Compound; Space group; Case; Method; Result
PbSn2S3; P-3m1; on the lattice of PbSn2Se3; DFT-r2SCAN; "mean nearest-neighbour distance 3.027 Å; ⟨d⟩ from the S site to its 6 NNs 3.038 Å"
Al3B4N6As; R3m; +0.8% biaxial strain in the (0001) plane; PET-MAD-S 1.6 (machine-learned potential); "strain energy Es 1.864 meV atom⁻¹; average in-plane stress (tensile positive) 4.083 GPa"